First-principles data

breaking of the Si-O bond in a cluster model of SiO2, Si(OSiH3)(OH)F-OSiH3, by HF with H3O⁺ participation in the aqueous phase, 3 further explicit waters, etchant at 1 mol/L, its parts already together, associative path
functional: r²SCAN-D4/SMD//B3LYP-D4
remark: this method missed its lab check
Gibbs energy of the product complex relative to the separated reactants (25 °C): 24.6 kJ/mol

the aqueous cleavage of the Si-C bond of Si(OH)3-CH2SiH3 (a cluster model of SiC or SiCO) by acid hydrolysis with H3O⁺, 3 further explicit waters, etchant at 1 mol/L, dissociative path
functional: ωB97M-V/C-PCM//B3LYP-D4
remark: this method missed its lab check; probably too high, as the hydronium must stay beside the bond
Gibbs energy of the product complex relative to the separated reactants (25 °C): -32.7 kJ/mol

the aqueous cleavage of the Ge-O bond of Ge(OH)2F-OSiH3 (a cluster model of SiGe's oxide) by acid hydrolysis with H3O⁺, 3 further explicit waters, etchant at 1 mol/L, associative path
functional: ωB97M-V/SMD//B3LYP-D4
remark: this method missed its lab check; probably too high, as the hydronium must stay beside the bond
Gibbs energy of the product complex relative to the separated reactants (25 °C): 47.2 kJ/mol

Ga–Sb bond cleavage in Ga(OH)2(H2O)-SbH2 (a cluster model of GaSb) by H3PO4 in aqueous solution, 3 further explicit waters, etchant at 1 mol/L, a path on which the metal first binds the new group
functional: LC-ωPBE-D3(BJ)/SMD//B3LYP-D4
remark: this method missed its lab check; includes the metal's uptake of water; the metal may hold too few waters
Gibbs energy of the product complex relative to the separated reactants (25 °C): -23.6 kJ/mol